{"compound": "yttrium indium oxide (Y6In3O2)", "space_group": "#139", "system": "(001) in-plane biaxial strain of +0.8%", "method": "HISS", "volume [Å³/atom]": 24.8}
{"compound": "intermetallic PuFe2", "space_group": "#194", "method": "PBEsol", "remark": "doubtful: the cells may be in different spin or electronic states, so their differences needn't come from the stated change", "density [g/cm³]": 15.47, "mean distance to the nearest neighbour [Å]": 2.332, "lattice constant a [Å]": 4.964, "lattice constant c [Å]": 7.157, "mean distance from the Fe site to its 6 nearest neighbours [Å]": 2.394, "observed": "PuFe2 (Cu2Mg type, Fd-3m): density = 12.53 g/cm³ (X-ray)"}